Calculated properties

Tl₂LiInCl₆ (P4/mmm, #123) was studied in PET-OMat-S (machine-learned potential), where its average volume per atom equals 28.0 Å³ per atom.